Calculated properties

Q: What does PBEsol give for defective BaZrO$_{3}$ in the perovskite structure with 1 Ba vacancy and 2 Zr-site Ta per 8 f.u. (stress-free R-3m cell, most stable atomic arrangement found) (remark: not checked against measurements)?
A: The wavenumber of the lowest-lying optic mode at the Brillouin-zone centre (39-atom cell, no LO–TO splitting) is 58 cm⁻¹ and the frequency of the highest zone-center optical mode (39 atoms per cell, no LO/TO splitting) is 824 cm⁻¹.

Q: What does r2SCAN ΔSCF on r2SCAN+rVV10 geometries give for a C atom (bonded to 2 H, C and S) of intact adsorbed EtSH on hydroxylated wurtzite ZnO(0001) (5.6 bridging OH/nm²) (surface concentration Γ = 0.92 nm⁻²) (remark: not checked against measurements; the slab has an unscreened polarization field; at best metastable, as a reacted form is lower; a bond of the surface opens)?
A: The ΔE$_{B}$(C 1s) vs. C bonded to 2 H, C and S in the free CH3CH2SH molecule is -2.12 eV, the initial-state part of the C 1s shift (relative to C bonded to 2 H, C and S in gaseous EtSH) is -0.64 eV and the final-state (screening) part of the C 1s shift (relative to C bonded to 2 H, C and S in gaseous EtSH) is -1.48 eV.

Task: estimate the RPBE on r2SCAN geometries result for Os replacing Al in cubic AlRu in Pm-3m (rich limits from the elemental reference phases or the onset of spontaneous vacancy formation, neglecting secondary compound phases) (remark: not checked against measurements).
Answer: defect formation energy of dissolved Os, Ru-rich chemical potentials, bulk Os reference 0.75 eV and defect formation energy of dissolved Os, Al-rich chemical potentials, bulk Os reference 2.02 eV

Task: estimate the r2SCAN ΔSCF result for an amorphous oxide with a metal composition of In:Ga:Zn = 5:1:3 (quenched sample no. 6, free of defects) (remark: such values missed their lab check; a learned potential made the glass).
Answer: mean O 1s − In 3d core-level binding energy difference minus that of crystalline In$_{2}$O$_{3}$ -0.03 eV, change in mean [BE(O 1s) − BE(Ga 2p)] vs. crystalline β-Ga$_{2}$O$_{3}$ -0.34 eV and mean O 1s − Zn 2p core-level binding energy difference minus that of crystalline ZnO -0.41 eV

Q: What does r2SCAN give for an O vacancy next to C replacing Al in corundum (Al$_{2}$O$_{3}$) (total spin moment of 0 μB in the +1 charge state and 1 μB in the 0 charge state, with a metastable structure in the 0 charge state) (remark: one charge is never the lowest (negative U); such values missed their lab check)?
A: The ΔE$_{rel}$ at q = +1, initial geometry q = 0 is 1.61 eV, the Huang–Rhys S of the final charge state +1 after a vertical transition at the geometry of charge state 0 is 20, the effective vibrational quantum ħΩ at charge +1 along the generalized coordinate Q between charge states +1 and 0 is 77 meV, the ΔE$_{rel}$ at q = 0, initial geometry q = +1 is 1.57 eV, the Huang–Rhys S of the final charge state 0 after a vertical transition at the geometry of charge state +1 is 21 and the effective vibrational quantum ħΩ at charge 0 along the generalized coordinate Q between charge states +1 and 0 is 66 meV.

Q: What does r2SCAN give for one additional O atom incorporated in an amorphous NbN matrix (mean of the per-cell values) (remark: not checked against measurements; a most stable site has a host atom moved to another place, and a lower one may have been missed; a cell of the glass isn't fully settled; a learned potential made the glass)?
A: The zero-point correction to the solution energy at the most stable site (from triplet O2 gas) is 0.03 eV.

Q: What does ωB97X-D3(BJ) give for the AlH(CH$_{3}$)(NH$_{2}$)···NH$_{3}$ precursor complex on the gas-phase protolysis pathway to AlH(NH$_{2}$)$_{2}$ + CH$_{4}$ (singlet state)?
A: The length of the Al–C bond that is cleaved in the reaction is 1.97 Å, the MBO of the Al–C bond that breaks in the reaction is 1.05, the length of the H–N bond that is cleaved in the reaction is 1.02 Å, the MBO of the H–N bond that breaks in the reaction is 0.97, the separation of the aluminum and nitrogen atoms between which the reaction forms a bond is 2.08 Å and the MBO(Al–N) for the bond formed during the reaction is 0.47.

Q: What does ωB97X-D3(BJ) give for the transition state of the gas-phase oxidative addition TaHCp2 + H2O → TaH2Cp2(OH) (along the singlet reaction coordinate)?
A: The abs(ν$_{imag}$) is 1371 cm⁻¹ and the Hirshfeld group charge Q of the atoms originating from the first reactant is 0.13 e.

Q: What does HSE06 give for Se on O's site in wurtzite BeO in P63mc (with the pure elements as reservoirs) (remark: not checked against measurements)?
A: The formation energy at the VBM for charge state -2 is 26.05 eV.

Q: What does G0W0@ωB97X-D3(BJ)//ωB97X-D3(BJ) give for gaseous Cu(acac)(N2) (name: (acetylacetonato)(dinitrogen)copper) (remark: not checked against measurements)?
A: The BE of occupied level 19 (levels counted from the highest, degeneracies grouped) is 17.3 eV, the BE of occupied level 20 (levels counted from the highest, degeneracies grouped) is 18.9 eV, the BE of occupied level 21 (levels counted from the highest, degeneracies grouped) is 20.6 eV, the BE of occupied level 22 (levels counted from the highest, degeneracies grouped) is 22.2 eV, the BE of occupied level 23 (levels counted from the highest, degeneracies grouped) is 23.6 eV and the BE of occupied level 24 (levels counted from the highest, degeneracies grouped) is 24.3 eV.

Task: estimate the r2SCAN result for cubic GaSb in F-43m (pure shear stress on the (110) plane in the [001] direction).
Answer: minimum Ga–Sb distance at maximum stress among atoms that are neighbors in the unstrained crystal 2.62 Å and largest separation of initially neighbouring gallium and antimony atoms at the highest stress reached 2.91 Å

Task: estimate the r2SCAN result for Sc replacing Cu at the Σ5 [001](210) symmetrical tilt boundary of fcc Cu (1 Sc atom per 0.14 nm² of GB, loaded normal to the GB at 0 K, lateral dimensions fixed, 30-site bicrystal, minimum width 3.6 Å, GB spacing 12 Å, strain relative to the clean bicrystal length, tension positive) (remark: a rearranged structure's, as it has already given way in part).
Answer: normal component of stress at 24% extension 12.5 GPa and normal component of stress at 27% extension 11.1 GPa

Q: What does rev-vdW-DF2 give for the AbbA BccB → AbbA CaaC sliding transition in GaSe-type Ga$_{2}$SeTe bilayers with Se faces at the interface (Te-Ga-Ga-Se below, Se-Ga-Ga-Te above) (site order: bottom to top, uppercase = anion) (remark: not checked against measurements; sensitive to the choice of valence shells)?
A: The line energy of a shear domain wall in the Frenkel-Kontorova model is 0.704 eV/nm, the tensile domain-wall energy per unit length in the FK model is 1.125 eV/nm and the tensile DW width (FK model) is 6.16 nm.

Task: estimate the PBEsol ΔSCF on r2SCAN geometries result for Na replacing Mg next to B replacing Mg in MgO (charge 0, atom: Na with 6 O at 2.15 to 2.24 Å and 1 B at 2.44 Å, part of the defect) (remark: such values missed their lab check, which had only other elements).
Answer: ΔE$_{B}$(Na 1s) relative to Na_Mg (q = -1) 0.84 eV

Q: What does HSE06 give for Al on Si's site next to a vacancy of Si in 4H-SiC in P63mc (on the hexagonal site of Si and the quasi-cubic site of Si, net spin 3 μB at charge -2 and 2 μB at charge -3) (remark: the spin is unsure; the pair isn't bound at some charges; from an extrapolated curve; such barriers missed their lab check, and real ones can be far lower)?
A: The E$_{b}$,n (classical, CC diagram, q = -2 before capture) is 0.00 eV.

Task: estimate the HSE06 result for an N dangling bond (backed by two Si) near the interface of Si3N4 on GaN(1-100) (1.5 Å deep in a-Si$_{3}$N$_{4}$, measured from interface 1) (remark: one site in one model; this method missed its lab check).
Answer: vertical trap level above E$_{V}$ of GaN, charge state 0 → -1 3.41 eV, E$_{relax}$ after vertical transition (0 → -1) 1.06 eV, vertical trap level above E$_{V}$ of GaN, charge state -1 → 0 1.42 eV, E$_{relax}$ after vertical transition (-1 → 0) 0.93 eV and ΔQ (0/-1) 2.3 amu^½ Å